- transition state of the gas-phase silylation Ni(dmap)2 + Si2H6 → Ni(SiH3)(dmap) + SiH3OCH(CH2N(CH3)2)(CH3), singlet path; dmap: 1-dimethylamino-2-propoxide: ωB97X-D3(BJ) (remark: spin-contaminated) bond-breaking Ni···O distance 1.93 angstrom, Mayer bond order of the scissile nickel–oxygen bond 0.83, length of the breaking Si–Si bond 2.47 angstrom, breaking Si···Si Mayer bond order 0.76, incipient Ni–Si bond distance 2.57 angstrom, Mayer bond order of the incipient Ni···Si bond 0.34